Computed values

Compound & Symmetry & Theory & Result \\
\hline
ScPd$_2$In$_2$ intermetallic & P-3m1, No. 164 & revTPSS & atomic volume 19.6 Å^3/atom \\
YAgTeSe & Cmm2 & PBEsol & polycrystalline longitudinal elastic wave velocity v$_l$ 3.572 km s⁻¹; transverse acoustic velocity v$_T$ in polycrystalline form 1.925 km s⁻¹; Θ$_D$ (elastic) 216.9 K \\